First-principles data

DFT-PBEsol predicts that Fe3AlSn2 intermetallic (#191) has a mass density of 7.359 g/cc, a mean NN distance of 2.569 Å, an a-axis length of 5.076 Å, a lattice parameter c of 4.369 Å and a ⟨dNN⟩ (Al site, 6-fold coordination) of 2.538 Å. DFT-r2SCAN predicts that CuInSn (Fmm2) has a mass density of 7.695 g/cc, a mean NN distance of 2.743 Å, an a-axis length of 8.981 Å, a length of lattice vector b of 9.019 Å and a lattice parameter c of 12.66 Å. rev-vdW-DF2 predicts that V2Ti2S5Se3 (Pm) has a mass density of 4.376 g/cc, a mean NN distance of 2.403 Å, an a-axis length of 5.772 Å, a length of lattice vector b of 3.325 Å, a lattice parameter c of 11.76 Å and a β (conventional cell) of 90.37 deg. DFT-PBEsol predicts that CrFe5Tl2 intermetallic (#139) has a mass density of 11.13 g/cc, a mean NN distance of 2.473 Å, an a-axis length of 4.343 Å and a ⟨dNN⟩ (Tl site, 14-fold coordination) of 2.895 Å.